{"formula": "dimagnesium tricarbide", "sg": "#12", "xc": "LDA", "remark": "doubtful: it includes the strain energy of another functional's geometry", "formation energy from the elements [eV/atom]": 0.20, "observed": "Mg2C3 (Pnnm): formation enthalpy 80 kJ/mol (298 K)"}